First-principles data

At the DFT-HSE06 level, Ti2Si (I4/mcm) (remark: doubtful: it includes the strain energy of another functional's geometry) shows an energy relative to the P-62m structure of 2.89 meV/atom.
At the LDA+SOC level, PtAg5 (P-6m2) (remark: doubtful: it includes the strain energy of another functional's geometry) shows an energy relative to the P-62m structure of -23.05 meV/atom.
At the DFT-HSE06 level, TiNbGe (P4/nmm) (remark: doubtful: it includes the strain energy of another functional's geometry) shows an energy relative to the P-62m structure of 90.12 meV/atom.